DFT results

SrCu2SiSe4 in I222, holes / r2SCAN + SOC (remark: The undoped crystal's own electrons and holes change the coefficient by 10 μV/K or more up to 10¹⁸ per cm³ at 900 K, and the second set's often at heavier doping and lower temperature too. Those values hang on the gap, and on giving electrons and holes the same relaxation time. r2SCAN usually makes a gap too narrow. HSE06 gives these bands a gap of 1.31 eV) / S (600 K, doping 1e+18 cm⁻³): 480 μV K⁻¹ / S (600 K, doping 1e+19 cm⁻³): 288 μV K⁻¹ / S (600 K, doping 1e+20 cm⁻³): 119 μV K⁻¹
Ga<sub>4</sub>SrBaO<sub>8</sub> in Imm2 / DFT-r2SCAN / wavenumber of the highest-lying longitudinal polar phonon: 819 cm-1
MgNa<sub>4</sub>Si<sub>2</sub>Se<sub>6</sub> in C2 / DFT-r2SCAN / single-axis rms displacement u<sub>rms</sub> (Na, 298 K): 0.155 Å / single-axis rms displacement u<sub>rms</sub> (Mg, 298 K): 0.123 Å / single-axis rms displacement u<sub>rms</sub> (Si, 298 K): 0.097 Å / single-axis rms displacement u<sub>rms</sub> (Se, 298 K): 0.112 Å
Ti<sub>3</sub>O<sub>3</sub>N<sub>2</sub> in Cm / DFT-r2SCAN / dω_max/dP: 4.4 cm-1/GPa / Grüneisen parameter of the highest-frequency mode: 1.15 / minimum of −∂ln ω<sub>i</sub>/∂ln V over modes with ω<sub>i</sub> ≥ 50 cm-1: -1.5 / B: 203 GPa
V<sub>2</sub>TaBaO<sub>8</sub> in P1 / r2SCAN+U and HSE06 / ε<sub>s</sub>: 25.2
Sr4Bi2O in P21/m / HSE06 + SOC / n<sub>i</sub> at room temperature: 6.4e+16 cm⁻³ / n<sub>i</sub> at 600 K: 1.1e+18 cm⁻³ / n<sub>i</sub> at 900 K: 4.8e+18 cm⁻³
In<sub>2</sub>Sr<sub>2</sub>O<sub>5</sub> in C2/m / DFT-r2SCAN / formation enthalpy: -2.32 eV atom⁻¹
NiBa<sub>2</sub>O<sub>4</sub> in I4/mmm, T = 300 K / r2SCAN+U / ω at 50% κ<sub>ph</sub> accumulation: 62 cm-1 / ω at 90% κ<sub>ph</sub> accumulation: 210 cm-1
ordered inverse spinel dizinc titanate / DFT-r2SCAN / Kurtz–Perry effective second-harmonic generation coefficient d<sub>KP</sub>: 0.00 pm/V / d<sub>max</sub> for E(2ω) ∥ E(ω): 0.00 pm/V
HfPtNiO<sub>6</sub> in P4<sub>2</sub>nm / r2SCAN+U (remark: without LO-TO splitting) / highest-frequency Γ mode without LO–TO splitting: 775 cm-1
Dy(OH)2Cl in P21/m, at 300 K / r2SCAN+rVV10 / median phonon group velocity (heat-carrying modes, minimum-κ direction): 1.6 km s⁻¹ / median τ<sub>ph</sub> (heat carriers, lowest-κ direction): 14 ps
RuSnCaO<sub>6</sub> in P-31c / DFT-r2SCAN / u<sub>rms</sub> of O along c at 298 K: 0.098 Å / u<sub>rms</sub>,⊥c(O, 298 K): 0.090 Å
In<sub>3</sub>CuP<sub>2</sub>S<sub>2</sub> in P-4m2, T = 600 K / DFT-r2SCAN / ω at 50% κ<sub>ph</sub> accumulation: 35 cm-1 / ω at 90% κ<sub>ph</sub> accumulation: 83 cm-1
Mg<sub>3</sub>AsP in P2<sub>1</sub>/m / DFT-HSE06 / electronic dielectric constant: 6.38 / index of refraction (n): 2.53 / linear birefringence: 0.105 / optical reflectivity at photon energies below E<sub>g</sub>: 0.187 / electronic polarizability: 18.7 Å³ per formula unit
BiB4O6(OH)3 in P-1 / r2SCAN+rVV10 / mean onsite force constant of the bismuth atoms: 219 N/m / mean onsite force constant of the hydrogen atoms: 248 N/m / mean onsite force constant of the boron atoms: 639 N/m / mean onsite force constant of the oxygen atoms: 446 N/m
Ga<sub>2</sub>Mg<sub>2</sub>Se<sub>3</sub>S<sub>2</sub> in P-3m1 / r2SCAN+rVV10 and r2SCAN / band center of the strongest IR absorption: 260 cm-1 / integrated molar absorption coefficient of the strongest IR band: 1294 km/mol / total intensity of the IR-active modes: 2875 km/mol / wavenumber of the highest-lying longitudinal polar phonon: 454 cm-1